Simulation summary

When HfPtO4 [I41md] (on the lattice of GePtO4) is calculated with SevenNet-l3i5+D3(BJ) (machine-learned potential) (remark: without LO-TO splitting), the highest zone-center phonon frequency is 955 cm⁻¹.
We ran PET-OMat-S+D3(BJ) (machine-learned potential) on Ga4AlPAs4 [R3m] (-0.75% biaxial strain in the (0001) plane) (remark: without LO-TO splitting) and found that its highest zone-center phonon frequency is 439 cm⁻¹.
When CsSbCl6 [R-3] (-1.2% biaxial strain in the (0001) plane) is calculated with r2SCAN (remark: without LO-TO splitting), the highest zone-center phonon frequency is 325 cm⁻¹.
When CdZn3SeTe3 [R3m] (at 2 GPa) is calculated with r2SCAN (remark: without LO-TO splitting), the highest zone-center phonon frequency is 228 cm⁻¹.
We ran PET-MAD-S 1.6 (machine-learned potential) on Ba2LuPO6 [Fm-3m] (+1.6% biaxial strain in the (001) plane) (remark: without LO-TO splitting) and found that its highest zone-center phonon frequency is 742 cm⁻¹.
When ZrCu4Al [F-43m] is calculated with PBEsol (remark: without LO-TO splitting), the highest zone-center phonon frequency is 343 cm⁻¹.
We ran HSE06+D3 on Cl3F [Cmc21] (at 8 GPa) (remark: without LO-TO splitting) and found that its highest zone-center phonon frequency is 595 cm⁻¹.
When Mo3As [Pm-3n] is calculated with HSE06 (remark: without LO-TO splitting), the highest zone-center phonon frequency is 281 cm⁻¹.
When zinc-blende MgTe (on the lattice of MnTe) is calculated with r2SCAN (remark: without LO-TO splitting), the highest zone-center phonon frequency is 253 cm⁻¹. Experiment gives unstrained MgTe (phase not stated) a zone-centre TO phonon of 235 cm⁻¹ (300 K, Raman spectroscopy).
When PbBrI [R-3m] (-2% biaxial strain in the (0001) plane) is calculated with PET-OMAD-S+D3(BJ) (machine-learned potential) (remark: without LO-TO splitting), the highest zone-center phonon frequency is 142 cm⁻¹.
When Mg3Ca [Fm-3m] is calculated with PBEsol (remark: without LO-TO splitting), the highest zone-center phonon frequency is 231 cm⁻¹.
We ran PBEsol on AgIn2SbS2 [I-4m2] (remark: without LO-TO splitting) and found that its highest zone-center phonon frequency is 272 cm⁻¹.
When NaBTiO4 [I-4] is calculated with PBEsol (remark: without LO-TO splitting), the highest zone-center phonon frequency is 963 cm⁻¹.
When LuCo2Ge2 [I4/mmm] (-3% uniaxial strain along [001]) is calculated with r2SCAN (remark: without LO-TO splitting), the highest zone-center phonon frequency is 317 cm⁻¹.
We ran r2SCAN on Fe3Co4Ge [P4/mmm] (at 8 GPa) (remark: without LO-TO splitting) and found that its highest zone-center phonon frequency is 327 cm⁻¹.
We ran SevenNet-0 (machine-learned potential) on CuZnAl4 [I41/amd] (remark: without LO-TO splitting) and found that its highest zone-center phonon frequency is 302 cm⁻¹.